1. RbLiCe2S4 (Cmcm): r2SCAN+rVV10 formation energy -2.11 eV/atom
2. AlFeCrW (No. 216): r²SCAN real part ε1 of the complex permittivity for 633 nm light 15, imaginary part of the dielectric function at 633 nm 30
3. Pd2PtZn3 (P4/mmm): r²SCAN Pd 4d PDOS at EF (states/eV/Pd atom) 0.10, Pt 5d PDOS at EF (states/eV/Pt atom) 0.11, Zn 3d PDOS at EF (states/eV/Zn atom) 0.007
4. Zn3Co2Si (No. 227): r²SCAN average Bader charge of Co -0.50 e, average Bader charge of Zn 0.22 e, average Bader charge of Si 0.34 e
5. Ta3AlC (Cmcm): r²SCAN mean interband ε″ (800–2500 nm) 32
6. strontium cobaltate (SrCoO3) (No. 15): r2SCAN+U hole effective mass mh* at 10° to the [10−1] axis 2.6 mₑ, hole effective mass mh* at 17° to the [101] axis 6.8 mₑ, hole effective mass along the b axis 10 mₑ
7. VMnFe4Si2 (R-3m): r²SCAN L* 80, a* coordinate in CIELAB color space 1, CIELAB b* (+ yellow, − blue) -4, C*ab 4
8. HfPdGe (P-62m): r²SCAN Ge 4p PDOS per atom integrated over occupied states 3.1, germanium 4p band centre (filled states only, Fermi level at zero) -3.57 eV
9. ThPb2Cl8 (No. 8): r2SCAN+rVV10 volume 26.9 Å³ per atom
10. ZnIr2CaSi (No. 129): r²SCAN density of states at the Fermi level with spin-orbit coupling 0.25 per eV per atom, atomisation energy per atom including spin-orbit effects 4.96 eV/atom
11. C3H6AgClN4 (No. 62): r2SCAN+rVV10 energy offset between the first and second valence bands 0.00 eV
12. InSc2S4 (No. 227): r²SCAN wavelength of the reflectance dip 600 nm, R at the reflectance dip 12 %
13. KCdPO4 (Cmcm): r2SCAN shifted to the HSE06 gap refractive index na at 589 nm 1.69, index of refraction for b-polarized light (589 nm) 1.73, refractive index along the c axis at 589 nm 1.71
14. MoErO4Cl (No. 12): r²SCAN shear modulus 21.2 GPa, elastic modulus 58.6 GPa, transverse contraction ratio 0.38, theoretical density 5.11 g/cc, bulk modulus (K) 82.3 GPa, elastic anisotropy index Aᵁ 13
15. CaSbAs (No. 63): r2SCAN+rVV10 spectral width of the indefinite-permittivity range 1.54 eV, mean interband ε″ (800–2500 nm) 29
16. NiLaAs2 (No. 63): r²SCAN (remark: metallic, and in good metals electrons carry most of the heat) Pugh ratio (K/G) 2.51, longitudinal acoustic velocity 4.55 km/s, sound velocity vT (shear mode) 2.32 km/s, Debye-averaged speed of sound 2.60 km/s, Debye temp. 286 K, κL,min 0.70 W/(m K)